Calculated properties

PBEsol gives the (100) surface of monoclinic In3BiSe (space group P21/m) (19.5-Å-thick slab) an electron work function of 4.46 eV.
LDA gives the (110) surface of Ti2VSn (space group P4/mmm) (7.0 Å film) an electron work function of 4.73 eV.
HSE06 predicts that the (101) surface of tetragonal Nb3B2 (space group P4/mbm) (5.8-Å-thick slab) has an electron work function of 3.64 eV. As measured, Nb3B2 (P4/mbm) has a work function of 3.3 eV (thermionic emission).
WC gives a (010) film of CaMg5Sn6 (about 14 Å thick ({110} on the underlying tetragonal axes), with Li for the outermost Mg) (remark: doubtful) an electron work function of 3.61 eV.
HSE06 gives a slab cut parallel to the (001) plane of Sc2GaSn3 (film thickness ~8 Å, plane indexed on the ordered lattice) an electron work function of 4.35 eV.
N12 predicts that a slab cut parallel to the (110) plane of GaO (roughly 9 Å in thickness, outermost Ga sites occupied by In) has an electron work function of 4.48 eV.
r2SCAN predicts that the (100) surface of orthorhombic TiIr2 (space group Cmmm) (5.8-Å-thick slab) has an electron work function of 4.91 eV.
PBEsol gives a slab cut parallel to the (100) plane of LaIr2Al2 (approximately 8 Å thick, indexed in the ordered unit cell, with Cd on the outermost Al sites) an electron work function of 4.05 eV.
BLYP predicts that a slab cut parallel to the (010) plane of Ag3O4 (roughly 9 angstroms thick) has an electron work function of 5.96 eV.
mBEEF gives the (11-20) surface of hexagonal BaAg2 (space group P6/mmm) (12.0-Å-thick slab) an electron work function of 2.96 eV.
PBEsol gives the (11-20) surface of rhombohedral Sr3Ca5 (space group R-3m) (4.0-Å-thick slab) an electron work function of 2.75 eV.
HSE06 predicts that a slab cut parallel to the (11-20) plane of GdB2 (roughly 8 Å in thickness, outermost Gd sites occupied by Sc) has an electron work function of 3.70 eV.